Q: What does r2SCAN ΔSCF on r2SCAN+rVV10 geometries give for an O atom (bonded to C and Al, and to Hf of the surface) of intact adsorbed AlMe2(OiPr) on clean monoclinic HfO2(-111) surface (θ = 0.76 nm⁻²) (remark: not checked against measurements)?
A: The shift in oxygen 1s binding energy from that of oxygen bonded to carbon and aluminum in dimethylaluminium isopropoxide vapour is 0.15 eV, the initial-state part of the O 1s shift (relative to O bonded to C and Al in gaseous AlMe2(OiPr)) is 1.52 eV and the final-state (screening) part of the O 1s shift (relative to O bonded to C and Al in gaseous AlMe2(OiPr)) is -1.37 eV.

Task: estimate the r2SCAN-D4/SMD//B3LYP-D4 result for Ga–N bond cleavage in GaCl2(H2O)-NH2 (a cluster model of GaN) by H3PO4 in aqueous solution (microsolvated by 3 extra waters, 1 mol/L etchant, metal binds the entering ligand first) (remark: this method missed its lab check; includes the metal's uptake of water; the metal may hold too few waters).
Answer: Gibbs free energy of the reactant complex relative to the separated reactants at 25 °C 1.1 kJ mol⁻¹, intermediate free energy referenced to the free reactants (bond not yet broken, entering group other than water bonded to the metal, 25 °C) -14.3 kJ mol⁻¹ and Gibbs free energy of TS2 (Ga–N bond cleavage) relative to the separated reactants at 25 °C 30.6 kJ mol⁻¹

Q: What does r2SCAN+rVV10//rev-vdW-DF2 give for the reaction SiH3CH3* → CH3* + SiH3* on Si-terminated C54-TiSi2(111) precovered with 5.9 I per nm² (1.36 nm² cell) (remark: not checked against measurements; the surface itself rearranges; the layer has a lower arrangement that the search missed)?
A: The reaction energy relative to isolated adsorbed species, without coadsorbate interactions is 0.17 eV.

Task: estimate the HSE06 on r2SCAN geometries result for an O atom (bonded to 1 In and 3 Zn; 2.86 Å from the defect) at an O vacancy holding one H (charge +1; as H on metal; the missing O was bonded to 1 In and 3 Zn; nearest metals Zn at 1.8 Å, In at 2.1 Å, Zn at 2.5 Å, Zn at 2.6 Å and Zn at 2.9 Å) in amorphous oxide of In and Zn in the atomic ratio 1:3 (remark: such values missed their lab check; a learned potential made the glass).
Answer: oxygen-17 quadrupolar coupling C_Q 3.65 MHz

Q: What does DFT (r2SCAN) give for interstitial H near the interface of HfO2 on In-terminated InAs(001) (1.8 Å into the InAs from interface 1, the upper cation-terminated (001) face of InAs against HfO2, bonded to 1 O at charge +1, bonded to 1 In at charge -1, Fermi level at the VBM of InAs, against H2 molecules) (remark: one site in one model; its depth differs with its charge; not checked against measurements)?
A: The defect formation energy in charge state +1 is -0.50 eV.

Task: estimate the result of a mean-field microkinetic model on r2SCAN+rVV10//rev-vdW-DF2 (worse than guessing on published processes) for NiSi deposited by thermal ALD on Ni/Si-terminated NiSi(010) (axes b < a < c), NiCl2 then Si3H8 (doses: 10 Pa for 2 s then 100 Pa for 10 s, with 5 s purges) (remark: this model missed its lab check; growth may be false or begin too cold, as the functionals may put it too far downhill; growth from the precursor alone may be false; some by-products' volatility is assumed; saturation is unsure, as dense layers rebuild the surface; a dose's limit may be the assumed depth at some temperatures; near this end, the deposit may be partly another silicide or the metal).
Answer: top of the ALD temperature window over a 50 to 400 °C sweep 75 °C

Q: What does HSE06 on r2SCAN geometries give for an In atom (neighbours O at 2.08, 2.10, 2.21, 2.22, 2.30 and 2.33 Å; nearest metal Zn at 2.97 Å; 2.53 Å from the defect) at an O vacancy (charge +2; the missing O was bonded to 3 In and 1 Zn; nearest metals In at 2.0 Å, Zn at 2.4 Å, In at 2.5 Å, In at 2.6 Å and Zn at 3.2 Å) in amorphous oxide of In and Zn in the atomic ratio 2:1 (remark: such values missed their lab check, which had only other elements; a learned potential made the glass; the sign means little, as η is near 1)?
A: The quadrupole coupling constant C_Q of ¹¹⁵In is -186 MHz and the EFG asymmetry parameter η is 1.

Q: What does rev-vdW-DF2 give for the reaction Al(Me-amd)(C2H5)2* → Al(C2H5)2* + Me-amd* on Al/Cu-terminated η2-CuAl(001) (axes b < c < a) (Me-amd: N,N'-dimethylacetamidinate) (remark: this method puts whole depositions too far uphill)?
A: The reaction energy relative to isolated adsorbed species, without coadsorbate interactions is -0.26 eV.